bare Cu(111) surface against an AlN(0001) surface with mixed NH$_2$/NH$_3$ termination, three NH$_2$ for every NH$_3$ on the top Al atoms, initial uptake of HfCl4 after the inhibitor acetic acid (100 Pa; a layer with a one-molecule gap in each cell wherever it stays), partial pressure of the precursor: 10 Pa by transition-state theory on optB88-vdW//r2SCAN+rVV10 (no better than guessing on published processes) (remark: r2SCAN+rVV10 missed its lab check on sticking probabilities; first steps on ideal surfaces, not a film's selectivity; the limits are for a further step that takes 1 s or no time; this approach missed its lab check on selectivity; uptake on Cu(111) is rough) => minimum log10 ratio of the uptake rate on Cu(111) to that on AlN at 350 °C -2.5, maximum log10 ratio of uptake rates, Cu(111) over AlN, at 350 °C (upper bound) 1.0